Formula & Symmetry & Case & Method & Remark & Result \\
\hline
amorphous organosilicate dielectric (SiCOH) averaging 0.33 methyl groups per silicon atom (simulated as Si$_{30}$C$_{10}$O$_{55}$H$_{30}$) & - & one He atom, at the bottleneck of one cell, in a ring of 13 Si and 13 O atoms, centered 1.6 Å from the nearest atom of the unperturbed glass, shortest contact He–H 2.15 Å & transition-state theory on r2SCAN+rVV10 & not checked against measurements; the glass is a bond-switching model; uncertain by an order of magnitude or more; a real film may be far more permeable & log10 permeability coefficient (mol m⁻¹ s⁻¹ Pa⁻¹) for that cell at 25 °C, dilute gas -16.2; log10 permeability coefficient (mol m⁻¹ s⁻¹ Pa⁻¹) for that cell at 200 °C, dilute gas -15.0; log10 permeability coefficient (mol m⁻¹ s⁻¹ Pa⁻¹) for that cell at 400 °C, dilute gas -14.4 \\
otherwise Cl-covered Si(001)-2×1 & - & reaction H2S(g) → SH* + H* (dissociative adsorption) at the two atoms of one dimer (bare Si and bare Si), 2.36 nm² cell & transition-state theory on HSE06-D3(BJ)//r2SCAN+rVV10 & r2SCAN+rVV10 missed its lab check on barriers & log10[k(400 °C)/s⁻¹], starting from the adsorbed state 11.2; log10[k(600 °C)/s⁻¹], starting from the adsorbed state 11.6; log10[k(800 °C)/s⁻¹], starting from the adsorbed state 11.8; log10[k(1000 °C)/s⁻¹], starting from the adsorbed state 12.0 \\
NH$_2$NH on the (321) surface of molybdenum & - & - & rev-vdW-DF2 & - & adsorbate net charge from Bader charge analysis -0.52 e; work function shift on adsorption at 1 adsorbate per 1.11 nm² -0.67 eV; upper end of the adsorbate's harmonic vibrational spectrum 3343 1/cm \\
gas-phase dissociative electron attachment e⁻ + GeMe2(OMe) → GeMe2⁻ + OCH3 & - & - & r2SCAN-D4//ωB97X-D3(BJ) & not checked against measurements & 0 K thermochemical threshold energy 2.00 eV \\
amorphous SiO2 with 4.1 OH per nm² & - & Hf atom (in a molecule with no bond to the surface; bonded to 2 Cl and 10 C) of intact adsorbed HfCp2Cl2, coverage 0.69 per nm² & PBEsol ΔSCF on r2SCAN+rVV10 geometries & not checked against measurements; one small patch, and a learned potential made the glass; the surface is metastable, as it has a lower form; less sure for a transition metal in a compound & core-level Hf 4f7/2 binding-energy shift (relative to Hf bonded to 2 Cl and 10 C in gaseous HfCp2Cl2) -0.28 eV \\
bare, unpassivated (110) RuAl & - & surface Ru atom (bonded to 6 Al and 4 Ru, and to S of the adsorbate; 0.1 Å above the adsorbate-free surface's top heavy atom) beside reacted BuSH (split into C4H9S (on Ru) and H (on Ru)), surface coverage 1.00 nm⁻² & r2SCAN ΔSCF on r2SCAN+rVV10 geometries & its lab check passed, but had no case like this; its calibration, in a metal, may not carry over; other products may be lower & Fermi-referenced Ru 3d5/2 XPS binding energy calibrated to a single measured peak 278.99 eV \\
the gas-phase dissociation InF3(C2H4)⁺ (rearranged) → InF3 + C2H4⁺ & - & - & ωB97M-V//ωB97X-D3(BJ) & not checked against measurements & dissociation energy at 0 K 0.77 eV \\
β-Ga$_2$O$_3$ & C2/m, no. 12 & Sr$_{Ga}$, charge -1, on the Ga site with 6 O at 1.94 to 2.07 Å, atom: Ga with 4 O at 1.78 to 1.86 Å, 3.4 Å from the defect & r²SCAN & - & ground-state partial charge on gallium from Bader analysis 1.91 e; change in Ga Bader charge relative to the perfect crystal 0.00 e \\
Al & Fm-3m, no. 225 & Ru-F complex (substitutional Ru and off-center substitutional F on two Al sites), 108-site cell, d$_{pair}$ = 4.46 Å, site-to-site distance 4.88 Å, 1 host neighbor in common, CN(F–Al) = 3 & r²SCAN & - & minimum F-Al distance 1.93 Å; displacement of F from the ideal lattice site 1.56 Å \\
gas-phase ligand-exchange reaction SiCl$_4$ + Zn(C$_2$H$_5$)$_2$ → SiCl$_3$CH$_2$CH$_3$ + Zn(C$_2$H$_5$)Cl & - & - & transition-state theory with Eckart tunneling on ωB97M-V//ωB97X-D3(BJ) & not checked against measurements & log₁₀[k$_∞$(100 °C)/(cm³ molec⁻¹ s⁻¹)] -28.1; log₁₀[k$_∞$(200 °C)/(cm³ molec⁻¹ s⁻¹)] -25.4; log₁₀[k$_∞$(300 °C)/(cm³ molec⁻¹ s⁻¹)] -23.6; log₁₀[k$_∞$(400 °C)/(cm³ molec⁻¹ s⁻¹)] -22.3 \\
splitting of chemisorbed SiCl$_2$N(CH$_3$)$_2$ into adsorbed SiClN(CH$_3$)$_2$ and a chlorine adatom on Si-terminated NiSi$_2$(111) & - & - & harmonic transition-state theory on rev-vdW-DF2 & this method missed its lab check on barriers & log10 of the rate constant of the forward reaction in s⁻¹ at 200 °C 5.5; log10 of the rate constant of the forward reaction in s⁻¹ at 300 °C 6.5; log10 of the rate constant of the forward reaction in s⁻¹ at 400 °C 7.2; log10 k$_b$ (s⁻¹ per site, unit coverages) at 300 °C 4.5 \\
AlN & P6$_3$mc, no. 186 & ordered alloy with Sb substituting for 1 of 8 N atoms, B4 parent lattice, cell formula Al$_8$N$_7$Sb, cell symmetry P3m1, total charge 0, tensile axis [0001], uniaxial stress conditions & r²SCAN & - & lateral strain ε$_{lat}$ parallel to [2-1-10] at 10% axial extension -1.5 % \\
hydroxylated monoclinic HfO$_2$(-111) with 2.3×10¹⁴ terminal and 2.3×10¹⁴ bridging OH/cm² & - & etch step *Hf + *OH + HI(g) → *Hf-I + H2O(g) (HI turning OH into H2O), simulation cell with a 1.31 nm² cross-section parallel to the surface & rev-vdW-DF2//r2SCAN+rVV10 & not checked against measurements; no saddle was found; the barrier from the intact adsorbed state is unknown & overall barrier including desorption (largest rise from any state to a later one) 1.08 eV \\
ZrO$_2$, tetragonal, S.G. P42/nmc, 6.25% of cation sites occupied by Si & - & epitaxial constraint: polar phase (111), biaxial strain 0%, orientation of lowest energy for this phase, 1 SQS, Zr$_{30}$Si$_2$O$_{64}$ & r²SCAN & the same calculation in r2SCAN+rVV10 missed its lab check; functionals disagree widely & one third of the trace of the static dielectric tensor at fixed strain 62.6; out-of-plane static permittivity at fixed strain, fourfold axis about 55° from the film normal 47.6; lowest principal static dielectric constant at constant strain 19.6; middle principal static relative permittivity at fixed strain 48.7; largest eigenvalue of the static dielectric tensor at fixed strain 119.6 \\
gas-phase elimination of atomic chlorine from OsOCl$_3$⁺ yielding OsOCl$_2$⁺ & - & - & ωB97M-V//ωB97X-D3(BJ) & not checked against measurements & dissociation energy at 0 K 2.31 eV \\
gaseous IrFCl⁺ & - & quintet, cation of: chlorofluoroiridium & PBE0-D3(BJ)//ωB97X-D3(BJ) & the singlet is spin-contaminated, so the true gap may differ much & singlet energy relative to the quintet (without ZPE) 0.59 eV \\